First-principles data

formula, space group, case, functional, remark, result
As2BaZr, "P63/mmc, #194", -, OFR2, -, electronic DOS in a window of about ±0.2 eV centered on the Fermi energy 0.178 states/eV per atom
Cd2S2SnTe, "I4/mmm, #139", same cell size and shape as Pb2SnS2Te, rMS-RPBEl, -, electronic DOS in a window of about ±0.2 eV centered on the Fermi energy 0.142 states/eV per atom
Al2CoPt, "P21, #4", uniaxial [100] strain of +1.5%, WC, -, electronic DOS in a window of about ±0.2 eV centered on the Fermi energy 0.680 states/eV per atom; electron spin polarization in an energy window around E_F -18.16 %; maximum local spin moment 0.502 Bohr magnetons
C4CrNb2Ti, "C2/m, #12", -, DFT (PBEsol), -, electronic DOS in a window of about ±0.2 eV centered on the Fermi energy 0.410 states/eV per atom; electron spin polarization in an energy window around E_F 15.53 %; maximum local spin moment 1.573 Bohr magnetons
B2Nb3, "P4/mbm, #127", uniaxial [110] strain of +2%, DFT (PBEsol), -, "electronic DOS in a window of about ±0.2 eV centered on the Fermi energy 0.265 states/eV per atom; strain energy 5.922 meV per atom; σ (uniaxial, tension positive) 7.972 GPa"
N2TaZr, "Pmma, #51", -, TM, -, electronic DOS in a window of about ±0.2 eV centered on the Fermi energy 0.409 states/eV per atom
PdSi2Zr2, "Immm, #71", -, SOGGA, -, electronic DOS in a window of about ±0.2 eV centered on the Fermi energy 0.610 states/eV per atom; energy per atom referenced to the C2/m structure 5.81 meV per atom
Fe2Ni, Immm, -, v2-sregTM, -, electronic DOS in a window of about ±0.2 eV centered on the Fermi energy 0.731 states/eV per atom; Fermi-surface average of v_F 3.527 10⁵ m/s; electron spin polarization in an energy window around E_F -59.97 %; maximum local spin moment 2.611 Bohr magnetons
β-MoB, Cmcm, "+1% biaxial strain in the (100) plane, other dimensions held", rSCAN, -, electronic DOS in a window of about ±0.2 eV centered on the Fermi energy 0.443 states/eV per atom; Fermi-surface average of v_F 5.803 10⁵ m/s
Co3CuNi4, "P2/m, #10", -, DFT (PBEsol), -, electronic DOS in a window of about ±0.2 eV centered on the Fermi energy 1.084 states/eV per atom; electron spin polarization in an energy window around E_F -72.38 %; maximum local spin moment 1.696 Bohr magnetons
FeMn2Ni2Pd, "P3m1, #156", -, r2SCAN meta-GGA, -, electronic DOS in a window of about ±0.2 eV centered on the Fermi energy 0.619 states/eV per atom; electron spin polarization in an energy window around E_F -57.01 %; maximum local spin moment 3.777 Bohr magnetons
LaPdSi2, "Cmcm, #63", "biaxial ε_∥ = +0.75%, (001) plane", r2SCAN+SOC, -, electronic DOS in a window of about ±0.2 eV centered on the Fermi energy 0.375 states/eV per atom
Cu8FeCo, Cmmm, -, r2SCAN meta-GGA, -, electronic DOS in a window of about ±0.2 eV centered on the Fermi energy 0.411 states/eV per atom; electron spin polarization in an energy window around E_F -33.43 %; maximum local spin moment 3.036 Bohr magnetons
CrO2V, "R-3m, #166", same cell size and shape as VMoO2, SOGGA, -, electronic DOS in a window of about ±0.2 eV centered on the Fermi energy 0.711 states/eV per atom; Fermi-surface average of v_F 2.786 10⁵ m/s; electron spin polarization in an energy window around E_F 17.11 %; maximum local spin moment 2.544 Bohr magnetons
Sc2Zn5Pb, Amm2, -, WC, "doubtful: the average over energy may be far from the value at the Fermi level itself, and can even change the other way", electronic DOS in a window of about ±0.2 eV centered on the Fermi energy 0.445 states/eV per atom
NbMoCo, P3m1, -, DFT (PBEsol), -, electronic DOS in a window of about ±0.2 eV centered on the Fermi energy 1.114 states/eV per atom; Fermi-surface average of v_F 3.573 10⁵ m/s; electron spin polarization in an energy window around E_F -9.59 %; maximum local spin moment 0.596 Bohr magnetons
MgZnGe, P63/mmc, -, optB88-vdW, doubtful, electronic DOS in a window of about ±0.2 eV centered on the Fermi energy 0.263 states/eV per atom
Ga2IrSc5, "I4/mmm, #139", -, r2SCAN meta-GGA, -, electronic DOS in a window of about ±0.2 eV centered on the Fermi energy 0.772 states/eV per atom; modulus of rigidity (Hill average) 34.26 GPa; E_VRH 91.70 GPa; elastic stiffness coefficient c11 154.9 GPa; elastic stiffness coefficient c12 53.58 GPa; elastic stiffness coefficient c13 78.61 GPa
GeSn2Te6, "R-3, #148", -, optPBE-vdW, doubtful, electronic DOS in a window of about ±0.2 eV centered on the Fermi energy 0.596 states/eV per atom
RuCo2Ni, Cm, +4.5% biaxial strain in the (010) plane, r2SCAN meta-GGA, -, electronic DOS in a window of about ±0.2 eV centered on the Fermi energy 1.043 states/eV per atom; Fermi-surface average of v_F 2.805 10⁵ m/s; electron spin polarization in an energy window around E_F -56.82 %; maximum local spin moment 2.012 Bohr magnetons
Ga4Pd3Sr2Zn, "P-4m2, #115", -, r2SCAN meta-GGA, -, electronic DOS in a window of about ±0.2 eV centered on the Fermi energy 0.493 states/eV per atom; modulus of rigidity (Hill average) 20.65 GPa; E_VRH 57.06 GPa; elastic stiffness coefficient c11 120.2 GPa; elastic stiffness coefficient c12 43.25 GPa; elastic stiffness coefficient c13 74.51 GPa
Co3Pd5, "P4/mmm, #123", -, PBEsol+SOC, -, electronic DOS in a window of about ±0.2 eV centered on the Fermi energy 1.046 states/eV per atom; maximum local spin moment 1.962 Bohr magnetons; largest magnitude of the atomic orbital moment μ_L 0.102 Bohr magnetons
NiPt4RuSi4, "Amm2, #38", "uniaxial ε_[100] = +1%, ε_⊥ = 0", r2SCAN meta-GGA, -, "electronic DOS in a window of about ±0.2 eV centered on the Fermi energy 0.470 states/eV per atom; strain energy 1.633 meV per atom; σ (uniaxial, tension positive) 3.487 GPa"
CdN2Si, "P-6m2, #187", -, DFT-LDA, -, electronic DOS in a window of about ±0.2 eV centered on the Fermi energy 0.410 states/eV per atom; Fermi-surface average of v_F 4.300 10⁵ m/s